First-principles data

Formula  Space group  Case  Functional  Remark  Result
monoclinic hafnium(IV) oxide  -  Tc incorporated on the Hf sublattice, spin magnetic moments of 1 and 0 μB in charge states -2 and -3, respectively  DD-r²SCAN  one charge is never the lowest (negative U); a lower electronic state was found; one vibration describes it poorly; such values missed their lab check  mean number of phonons emitted (Huang–Rhys factor) on relaxing in charge state -2 from the charge -3 geometry 61; effective harmonic phonon energy of the q = -2 potential energy curve in the -2/-3 configuration coordinate diagram 23 meV; mean number of phonons emitted (Huang–Rhys factor) on relaxing in charge state -3 from the charge -2 geometry 48; effective harmonic phonon energy of the q = -3 potential energy curve in the -2/-3 configuration coordinate diagram 24 meV
alpha-quartz silicon dioxide  P3221  point defect V_Si, net spin 0 μB at charge 0 and 1 μB at charge -1, in a metastable form at charge -1  HISS  a lower electronic state was found; one charge is never the lowest (negative U); one vibration describes it poorly; from an extrapolated curve; such values missed their lab check  mean number of phonons emitted (Huang–Rhys factor) on relaxing in charge state -1 from the charge 0 geometry 230